First-principles data

Ti<sub>3</sub>O<sub>3</sub>N<sub>2</sub> (Cm, #8) / r²SCAN / phonon frequency ω of the mode with the highest Raman intensity: 667 cm^-1 / percent area of the most intense Raman band: 9 / absolute Raman scattering efficiency of the strongest line: 1100 ×10⁻⁹ per cm per sr / sum of the scattering efficiencies of all Raman lines: 13000 ×10⁻⁹ per cm per sr / Tr(ε<sub>∞</sub>)/3: 7.88
Ag<sub>2</sub>GaBO<sub>4</sub> (I-4, #82) / r²SCAN / phonon frequency ω of the mode with the highest Raman intensity: 882 cm^-1 / percent area of the most intense Raman band: 28 / absolute Raman scattering efficiency of the strongest line: 120 ×10⁻⁹ per cm per sr / sum of the scattering efficiencies of all Raman lines: 440 ×10⁻⁹ per cm per sr / Tr(ε<sub>∞</sub>)/3: 4.51
Ag<sub>3</sub>NbTe<sub>4</sub> (P-43m, #215) / r2SCAN+rVV10 and r2SCAN / phonon frequency ω of the mode with the highest Raman intensity: 160 cm^-1 / percent area of the most intense Raman band: 45 / absolute Raman scattering efficiency of the strongest line: 4700 ×10⁻⁹ per cm per sr / sum of the scattering efficiencies of all Raman lines: 10000 ×10⁻⁹ per cm per sr / Tr(ε<sub>∞</sub>)/3: 7.21
NdPO<sub>4</sub> (P6<sub>2</sub>22, #180) / r²SCAN / phonon frequency ω of the mode with the highest Raman intensity: 993 cm^-1 / percent area of the most intense Raman band: 26 / absolute Raman scattering efficiency of the strongest line: 42 ×10⁻⁹ per cm per sr / sum of the scattering efficiencies of all Raman lines: 160 ×10⁻⁹ per cm per sr / Tr(ε<sub>∞</sub>)/3: 2.77
Al<sub>2</sub>SiO<sub>4</sub>F<sub>2</sub> (Pnma, #62) / r²SCAN / phonon frequency ω of the mode with the highest Raman intensity: 925 cm^-1 / percent area of the most intense Raman band: 20 / absolute Raman scattering efficiency of the strongest line: 6.3 ×10⁻⁹ per cm per sr / sum of the scattering efficiencies of all Raman lines: 31 ×10⁻⁹ per cm per sr / Tr(ε<sub>∞</sub>)/3: 2.58
Cu<sub>2</sub>InGaS<sub>4</sub> (I-4, #82) / r²SCAN / phonon frequency ω of the mode with the highest Raman intensity: 299 cm^-1 / percent area of the most intense Raman band: 68 / absolute Raman scattering efficiency of the strongest line: 14000 ×10⁻⁹ per cm per sr / sum of the scattering efficiencies of all Raman lines: 21000 ×10⁻⁹ per cm per sr / Tr(ε<sub>∞</sub>)/3: 7.88
ZnS<sub>2</sub>O<sub>7</sub> (P-1, #2) / r²SCAN / phonon frequency ω of the mode with the highest Raman intensity: 1133 cm^-1 / percent area of the most intense Raman band: 30 / absolute Raman scattering efficiency of the strongest line: 84 ×10⁻⁹ per cm per sr / sum of the scattering efficiencies of all Raman lines: 280 ×10⁻⁹ per cm per sr / Tr(ε<sub>∞</sub>)/3: 2.47
La<sub>5</sub>GaSe<sub>8</sub> (I-4, #82) / r2SCAN+rVV10 and r2SCAN / phonon frequency ω of the mode with the highest Raman intensity: 121 cm^-1 / percent area of the most intense Raman band: 15 / absolute Raman scattering efficiency of the strongest line: 660 ×10⁻⁹ per cm per sr / sum of the scattering efficiencies of all Raman lines: 4400 ×10⁻⁹ per cm per sr / Tr(ε<sub>∞</sub>)/3: 9.03
CdAl<sub>4</sub>Sb<sub>4</sub>S (R3m, #160) / r2SCAN+rVV10 and r2SCAN / phonon frequency ω of the mode with the highest Raman intensity: 323 cm^-1 / percent area of the most intense Raman band: 18 / absolute Raman scattering efficiency of the strongest line: 780 ×10⁻⁹ per cm per sr / sum of the scattering efficiencies of all Raman lines: 4400 ×10⁻⁹ per cm per sr / Tr(ε<sub>∞</sub>)/3: 9.19
NaTi<sub>2</sub>(PO<sub>4</sub>)<sub>3</sub> (R-3c, #167) / r²SCAN / phonon frequency ω of the mode with the highest Raman intensity: 1007 cm^-1 / percent area of the most intense Raman band: 22 / absolute Raman scattering efficiency of the strongest line: 300 ×10⁻⁹ per cm per sr / sum of the scattering efficiencies of all Raman lines: 1300 ×10⁻⁹ per cm per sr / Tr(ε<sub>∞</sub>)/3: 3.52
Ba<sub>2</sub>YInTe<sub>5</sub> (Cmc2<sub>1</sub>, #36) / r2SCAN+rVV10 and r2SCAN / phonon frequency ω of the mode with the highest Raman intensity: 127 cm^-1 / percent area of the most intense Raman band: 50 / absolute Raman scattering efficiency of the strongest line: 8900 ×10⁻⁹ per cm per sr / sum of the scattering efficiencies of all Raman lines: 18000 ×10⁻⁹ per cm per sr / Tr(ε<sub>∞</sub>)/3: 7.56
Ba<sub>4</sub>In<sub>6</sub>O<sub>13</sub> (Iba2, #45) / r²SCAN / phonon frequency ω of the mode with the highest Raman intensity: 616 cm^-1 / percent area of the most intense Raman band: 39 / absolute Raman scattering efficiency of the strongest line: 390 ×10⁻⁹ per cm per sr / sum of the scattering efficiencies of all Raman lines: 1000 ×10⁻⁹ per cm per sr / Tr(ε<sub>∞</sub>)/3: 4.34
Ta<sub>3</sub>SBr<sub>7</sub> (Cm, #8) / r2SCAN+rVV10 and r2SCAN / phonon frequency ω of the mode with the highest Raman intensity: 249 cm^-1 / percent area of the most intense Raman band: 36 / absolute Raman scattering efficiency of the strongest line: 2400 ×10⁻⁹ per cm per sr / sum of the scattering efficiencies of all Raman lines: 6700 ×10⁻⁹ per cm per sr / Tr(ε<sub>∞</sub>)/3: 5.96
KSr<sub>4</sub>(BO<sub>3</sub>)<sub>3</sub> (Ama2, #40) / r²SCAN / phonon frequency ω of the mode with the highest Raman intensity: 917 cm^-1 / percent area of the most intense Raman band: 16 / absolute Raman scattering efficiency of the strongest line: 11 ×10⁻⁹ per cm per sr / sum of the scattering efficiencies of all Raman lines: 67 ×10⁻⁹ per cm per sr / Tr(ε<sub>∞</sub>)/3: 2.93
PbB<sub>2</sub>O<sub>3</sub>F<sub>2</sub> (P31m, #157) / r²SCAN / phonon frequency ω of the mode with the highest Raman intensity: 139 cm^-1 / percent area of the most intense Raman band: 40 / absolute Raman scattering efficiency of the strongest line: 35 ×10⁻⁹ per cm per sr / sum of the scattering efficiencies of all Raman lines: 88 ×10⁻⁹ per cm per sr / Tr(ε<sub>∞</sub>)/3: 3.24
KLaGeS<sub>4</sub> (P2<sub>1</sub>, #4) / r2SCAN+rVV10 and r2SCAN / phonon frequency ω of the mode with the highest Raman intensity: 371 cm^-1 / percent area of the most intense Raman band: 27 / absolute Raman scattering efficiency of the strongest line: 540 ×10⁻⁹ per cm per sr / sum of the scattering efficiencies of all Raman lines: 2000 ×10⁻⁹ per cm per sr / Tr(ε<sub>∞</sub>)/3: 4.54
La<sub>6</sub>Al<sub>2</sub>GeS<sub>14</sub> (P3, #143) / r²SCAN / phonon frequency ω of the mode with the highest Raman intensity: 366 cm^-1 / percent area of the most intense Raman band: 25 / absolute Raman scattering efficiency of the strongest line: 560 ×10⁻⁹ per cm per sr / sum of the scattering efficiencies of all Raman lines: 2200 ×10⁻⁹ per cm per sr / Tr(ε<sub>∞</sub>)/3: 6.27
Cs<sub>2</sub>LiNbS<sub>4</sub> (P-1, #2) / r2SCAN+rVV10 and r2SCAN / phonon frequency ω of the mode with the highest Raman intensity: 430 cm^-1 / percent area of the most intense Raman band: 16 / absolute Raman scattering efficiency of the strongest line: 250 ×10⁻⁹ per cm per sr / sum of the scattering efficiencies of all Raman lines: 1600 ×10⁻⁹ per cm per sr / Tr(ε<sub>∞</sub>)/3: 3.80
Ga<sub>5</sub>P<sub>3</sub>Se<sub>3</sub> (Pmm2, #25) / r²SCAN / phonon frequency ω of the mode with the highest Raman intensity: 108 cm^-1 / percent area of the most intense Raman band: 26 / absolute Raman scattering efficiency of the strongest line: 1500 ×10⁻⁹ per cm per sr / sum of the scattering efficiencies of all Raman lines: 5800 ×10⁻⁹ per cm per sr / Tr(ε<sub>∞</sub>)/3: 8.18
Na<sub>5</sub>Ho<sub>4</sub>Si<sub>4</sub>O<sub>16</sub>F (I-4, #82) / r²SCAN / phonon frequency ω of the mode with the highest Raman intensity: 861 cm^-1 / percent area of the most intense Raman band: 28 / absolute Raman scattering efficiency of the strongest line: 29 ×10⁻⁹ per cm per sr / sum of the scattering efficiencies of all Raman lines: 100 ×10⁻⁹ per cm per sr / Tr(ε<sub>∞</sub>)/3: 2.96
chalcopyrite-type ZnSnP<sub>2</sub> / r²SCAN / phonon frequency ω of the mode with the highest Raman intensity: 305 cm^-1 / percent area of the most intense Raman band: 62 / absolute Raman scattering efficiency of the strongest line: 8900 ×10⁻⁹ per cm per sr / sum of the scattering efficiencies of all Raman lines: 14000 ×10⁻⁹ per cm per sr / Tr(ε<sub>∞</sub>)/3: 10.56 [measured: electronic permittivity 8.08 (chalcopyrite, 300 K)]
Si2Te3S (Cm) / r2SCAN+rVV10 and r2SCAN / phonon frequency ω of the mode with the highest Raman intensity: 146 cm^-1 / percent area of the most intense Raman band: 34 / absolute Raman scattering efficiency of the strongest line: 6500 ×10⁻⁹ per cm per sr / sum of the scattering efficiencies of all Raman lines: 19000 ×10⁻⁹ per cm per sr / Tr(ε<sub>∞</sub>)/3: 6.21
Ruddlesden–Popper BaLa<sub>2</sub>In<sub>2</sub>O<sub>7</sub> / r²SCAN / phonon frequency ω of the mode with the highest Raman intensity: 63 cm^-1 / percent area of the most intense Raman band: 17 / absolute Raman scattering efficiency of the strongest line: 83 ×10⁻⁹ per cm per sr / sum of the scattering efficiencies of all Raman lines: 480 ×10⁻⁹ per cm per sr / Tr(ε<sub>∞</sub>)/3: 4.33
CdCl2-type CdBr<sub>2</sub> / r2SCAN+rVV10 and r2SCAN / phonon frequency ω of the mode with the highest Raman intensity: 149 cm^-1 / percent area of the most intense Raman band: 69 / absolute Raman scattering efficiency of the strongest line: 540 ×10⁻⁹ per cm per sr / sum of the scattering efficiencies of all Raman lines: 780 ×10⁻⁹ per cm per sr / Tr(ε<sub>∞</sub>)/3: 3.83
TlBiP<sub>2</sub>S<sub>6</sub> (P2<sub>1</sub>, #4) / r²SCAN / phonon frequency ω of the mode with the highest Raman intensity: 68 cm^-1 / percent area of the most intense Raman band: 15 / absolute Raman scattering efficiency of the strongest line: 2400 ×10⁻⁹ per cm per sr / sum of the scattering efficiencies of all Raman lines: 16000 ×10⁻⁹ per cm per sr / Tr(ε<sub>∞</sub>)/3: 6.58
BaZnOTe (P63mc) / r2SCAN+rVV10 and r2SCAN / phonon frequency ω of the mode with the highest Raman intensity: 284 cm^-1 / percent area of the most intense Raman band: 45 / absolute Raman scattering efficiency of the strongest line: 360 ×10⁻⁹ per cm per sr / sum of the scattering efficiencies of all Raman lines: 800 ×10⁻⁹ per cm per sr / Tr(ε<sub>∞</sub>)/3: 5.72
La2ZnTiO6 (P21/c) / r²SCAN / phonon frequency ω of the mode with the highest Raman intensity: 700 cm^-1 / percent area of the most intense Raman band: 20 / absolute Raman scattering efficiency of the strongest line: 170 ×10⁻⁹ per cm per sr / sum of the scattering efficiencies of all Raman lines: 870 ×10⁻⁹ per cm per sr / Tr(ε<sub>∞</sub>)/3: 5.13
Ag<sub>2</sub>Al<sub>2</sub>Te<sub>3</sub>Se (C2, #5) / r2SCAN+rVV10 and r2SCAN / phonon frequency ω of the mode with the highest Raman intensity: 152 cm^-1 / percent area of the most intense Raman band: 31 / absolute Raman scattering efficiency of the strongest line: 1100 ×10⁻⁹ per cm per sr / sum of the scattering efficiencies of all Raman lines: 3700 ×10⁻⁹ per cm per sr / Tr(ε<sub>∞</sub>)/3: 7.27
Ca<sub>2</sub>WO<sub>5</sub> (C2, #5) / r²SCAN / phonon frequency ω of the mode with the highest Raman intensity: 835 cm^-1 / percent area of the most intense Raman band: 36 / absolute Raman scattering efficiency of the strongest line: 200 ×10⁻⁹ per cm per sr / sum of the scattering efficiencies of all Raman lines: 550 ×10⁻⁹ per cm per sr / Tr(ε<sub>∞</sub>)/3: 3.42
Rb<sub>4</sub>CaBr<sub>6</sub> (R-3c, #167) / r2SCAN+rVV10 and r2SCAN / phonon frequency ω of the mode with the highest Raman intensity: 132 cm^-1 / percent area of the most intense Raman band: 44 / absolute Raman scattering efficiency of the strongest line: 19 ×10⁻⁹ per cm per sr / sum of the scattering efficiencies of all Raman lines: 44 ×10⁻⁹ per cm per sr / Tr(ε<sub>∞</sub>)/3: 2.65
(H<sub>3</sub>O)Al(H<sub>5</sub>O<sub>2</sub>)F<sub>5</sub>·2H<sub>2</sub>O (Pc, #7) / r2SCAN+rVV10 and r2SCAN / phonon frequency ω of the mode with the highest Raman intensity: 3377 cm^-1 / percent area of the most intense Raman band: 11 / absolute Raman scattering efficiency of the strongest line: 13 ×10⁻⁹ per cm per sr / sum of the scattering efficiencies of all Raman lines: 130 ×10⁻⁹ per cm per sr / Tr(ε<sub>∞</sub>)/3: 2.02
AgC<sub>5</sub>O<sub>3</sub>NH<sub>4</sub>S (C2, #5) / r2SCAN+rVV10 and r2SCAN / phonon frequency ω of the mode with the highest Raman intensity: 1136 cm^-1 / percent area of the most intense Raman band: 12 / absolute Raman scattering efficiency of the strongest line: 150 ×10⁻⁹ per cm per sr / sum of the scattering efficiencies of all Raman lines: 1300 ×10⁻⁹ per cm per sr / Tr(ε<sub>∞</sub>)/3: 3.20